Zr4CN [I41md], (110) surface, 8.1 Å film; optB88-vdW; electronic DOS in a window of about ±0.2 eV centered on the Fermi energy: 0.887 states/eV per atom
HfZr<sub>2</sub>S<sub>4</sub>Se<sub>2</sub> [#164], neutral Zr-on-Hf antisite (ZrHf), 63-atom supercell, referenced to the pure elements; r2SCAN+D3(BJ); E<sub>form</sub>: 0.00 eV
CsCl-type RuSi [Pm-3m], W substituting for Si, 1 in 16; MS-B86bl (remark: doubtful: it includes the strain energy of another functional's geometry); substitution energy: 3.12 eV
Ru<sub>3</sub>RhPt<sub>2</sub>(11-20) surface [#156], 6.8 Å thick; HSE03; calculated band-gap energy: 0.00 eV
ZrNiCu<sub>4</sub> [#216]; PET-OMat-S (machine-learned potential); enthalpy of formation: -0.14 eV/atom
ZrNb<sub>5</sub>Ir<sub>2</sub> [#115]; AM05; electronic DOS in a window of about ±0.4 eV centered on the Fermi energy: 0.721 states/eV per atom
In5P3As2 [R-3m], (11-20) surface, 5.8 Å film; HSE06 hybrid DFT; electronic DOS in a window of about ±0.2 eV centered on the Fermi energy: 0.407 states/eV per atom
Hf<sub>2</sub>Au<sub>8</sub>Zn(0 0 1) surface [#71], 12.7 Å thick; r2SCAN meta-GGA; electronic DOS in a window of about ±0.2 eV centered on the Fermi energy: 0.375 states/eV per atom